First-principles data

Compound  Space group  Functional  E_coh (DMC) [eV atom⁻¹]  experiment
B1 magnesium selenide  -  diffusion Monte Carlo on cohesion (with LDA's fixed nodes)  3.53  MgSe (phase not stated): cohesive energy 662 kJ/mol (heats of formation)
Ba2ZrO4  I4/mmm  diffusion Monte Carlo on cohesion (with LDA's fixed nodes)  6.30  -
KNaMg2F6  Fm-3m  diffusion Monte Carlo on cohesion (with LDA's fixed nodes)  4.56  -
alpha-KHF2  I4/mcm  diffusion Monte Carlo on cohesion (with LDA's fixed nodes)  3.67  -